At the r²SCAN+rVV10 level, the initially bare surface of amorphous InGaZnO4 with sulfur replacing 3.4 oxygen atoms per square nanometer (1.16 nm² supercell) (remark: from a provisional projection; one patch of a glass that a learned potential made) shows a ⟨ICOHP⟩ of intact In–O back bonds, before modification, surface In sites taking up 2 added S of -3.42 eV and a mean ICOHP per intact In–O back bond in the modified surface, surface In carrying 2 added S of -3.43 eV.
At the rev-vdW-DF2 level, the band of the Si-H stretch of SiH3 bonded to Si (the lower in wavenumber of 2 such; one mode per cell) at the reacting site after the step Si2H6(g) → Si2H5* + H* (at the two atoms of one dimer (bare Si and bare Si)) on clean Si0.25Ge0.75(001)-2×1 (2.5 nm² surface cell) (remark: the product may have lower forms) shows a ν̃_harm of 1919 cm⁻¹.
According to CCSD(T)//ωB97X-D3(BJ), the gas-phase dissociative electron attachment e⁻ + Ti(OiPr) → Ti + OiPr⁻ (remark: not checked against measurements; a ground state's spin is unsure) has a thermochemical threshold Eth(0 K) of 2.18 eV.
At the DFT-r2SCAN level, N on O's site next to S on O's site in monoclinic HfO2 (space group P21/c) (charge -1, on the O site with 3 Hf at 2.04 to 2.14 Å and the O site with 4 Hf at 2.14 to 2.25 Å) (remark: such values missed their lab check) shows an oxygen 1s initial-state chemical shift in binding energy, referenced to the perfect lattice and averaged over the 2 atoms in the higher-valued of 2 distinct sets lying 3.9 Å from the centre of the defect of -0.21 eV and an initial-state ΔBE(O 1s) vs. defect-free crystal (single atom at r = 5.3 Å from defect center) of -0.29 eV.